Calculated properties

We ran SCAN+rVV10 on Lu3Ni4Sb4Y (P-43m, cubic) and found that its calculated band-gap energy is 0.32 eV.
We ran r2SCAN on AuC2K (P42/mmc, tetragonal) (-1.2% isotropic strain within the (001) plane) and found that its a-axis lattice constant is 5.089 angstrom, its c-axis lattice parameter is 7.504 angstrom, its D_calc is 4.444 g/cc, its ⟨d_NN⟩ is 1.903 angstrom, its smallest first-neighbour distance of carbon is 1.231 angstrom and its longest center-to-vertex distance in the C coordination polyhedron is 1.231 angstrom.
When SrPbSn2O6 (R3) (-1.6% uniaxial strain along [0001]) is calculated with PBEsol, the mean atomic volume is 14.8 A^3/atom.
We ran HSE06 on Ta2O5 (Pmmn) and found that its calculated band-gap energy is 3.79 eV. When Ta2O5 (phase not stated) is measured, the band gap is 4.0 eV.
When AsLa2Te (R-3m, rhombohedral) is calculated with r2SCAN, the basal-plane ρλ is 21.11 10⁻¹⁶ Ω m² and the out-of-plane (c-axis) ρλ product is 29.72 10⁻¹⁶ Ω m².
When CdPb3S2Te2 (Pmmm, orthorhombic) is calculated with SevenNet-l3i5 (machine-learned potential), the mean atomic volume is 30.0 A^3/atom.
We ran HSE06 on AuClRb2 (R-3m, rhombohedral) and found that its calculated band-gap energy is 3.22 eV.
We ran r2SCAN+SOC on ScPtPdIn (F-43m) and found that its mean atomic volume is 17.4 A^3/atom.